DFT results

monoclinic Pd4AgAu2 (C2/m) was studied in EAM (force field), where its bulk elastic modulus equals 171 GPa. Within PET-OMat-S (machine-learned potential), tetragonal Fe6Al2N (P4/mmm) is found to have a bulk elastic modulus of 141 GPa. monoclinic BeGePSb (Cc) was studied in DFT-PBEsol, where its bulk elastic modulus equals 72 GPa. orthorhombic Pd2ZrPb3 (Fmm2) was studied in DFT-PBEsol, where its bulk elastic modulus equals 93 GPa. Within PET-OMAD-S (machine-learned potential), tetragonal LiAlSiS4 (I-4) is found to have a bulk elastic modulus of 31 GPa. Within DFT (r2SCAN), tetragonal W3Ru2Ni (P4/mmm) is found to have a bulk elastic modulus of 304 GPa. Within SevenNet-l3i5 (machine-learned potential), C15 TaCo2 is found to have a bulk elastic modulus of 261 GPa. tetragonal Pd2CuSn (P4/mmm) was studied in DFT (LDA), where its bulk elastic modulus equals 183 GPa. rhombohedral Mg4Au3Ga (R-3m) was studied in DFT (r2SCAN), where its bulk elastic modulus equals 82 GPa. Within HSEsol, tetragonal Pd5PbGe (P4/mmm) is found to have a bulk elastic modulus of 169 GPa. orthorhombic Fe3Se2 (Cmcm) was studied in PET-OMat-S (machine-learned potential), where its bulk elastic modulus equals 62 GPa. Within DFT-PBEsol, Ti2Mo8AlNi (P-1) is found to have a bulk elastic modulus of 213 GPa. Cs2La2TeSe3 (P3m1) was studied in DFT (r2SCAN), where its bulk elastic modulus equals 31 GPa. tetragonal Ba4Cu8SnBiAs6 (I-42m) was studied in PET-OMat-S (machine-learned potential), where its bulk elastic modulus equals 63 GPa. Within rev-vdW-DF2, trigonal Ta2CSeTe (P3m1) is found to have a bulk elastic modulus of 66 GPa. Al13C2 (R-3m) was studied in DFT (r2SCAN), where its bulk elastic modulus equals 72 GPa. rhombohedral IrCo4Ni2 (R3m) was studied in PET-OMat-S (machine-learned potential), where its bulk elastic modulus equals 203 GPa. Within MACE-MPA-0 (machine-learned potential), HfZrOsCo (F-43m) is found to have a bulk elastic modulus of 180 GPa. Within Stillinger-Weber (force field), rhombohedral Zn7S3Te4 (R3m) is found to have a bulk elastic modulus of 92 GPa. Within DFT (r2SCAN), tetragonal BaLaPt (P4/nmm) is found to have a bulk elastic modulus of 36 GPa. Within DFT-PBEsol, tetragonal Ni3Ga (I4/mmm) is found to have a bulk elastic modulus of 208 GPa. Within PET-OMat-S (machine-learned potential), orthorhombic Ag7Cu (Fmmm) is found to have a bulk elastic modulus of 89 GPa. Within GFN1-xTB (tight binding), trigonal Mo3S5Se (P3m1) (remark: doubtful: it relaxed to a cell whose proportions differ from the given one's by over 8%) is found to have a bulk elastic modulus of 51 GPa. Within PET-OMat-S (machine-learned potential), hexagonal Ir7Pd2 (P-62m) is found to have a bulk elastic modulus of 286 GPa. Within MACE-MPA-0 (machine-learned potential), tetragonal LiAgCrO4 (I-4) is found to have a bulk elastic modulus of 32 GPa. Within hybrid DFT (HSE06), tetragonal La2PtAuGa4Al8 (I4/mmm) is found to have a bulk elastic modulus of 95 GPa. Within DFT-PBEsol, monoclinic Li4YSc3Te8 (C2/m) is found to have a bulk elastic modulus of 48 GPa. Within DFT (r2SCAN), tetragonal CrRuPd6 (P4/mmm) (remark: doubtful) is found to have a bulk elastic modulus of 179 GPa. Within DFT-PBEsol, tetragonal InGaBi2 (P-4m2) is found to have a bulk elastic modulus of 39 GPa. SrPdSb (P63/mmc) was studied in PET-OMat-S (machine-learned potential), where its bulk elastic modulus equals 54 GPa. ZrTe5 (Cmcm) was studied in rVV10, where its bulk elastic modulus equals 25 GPa. Within r2SCAN+D3(BJ), monoclinic C7H8N4Se (P21) is found to have a bulk elastic modulus of 11 GPa.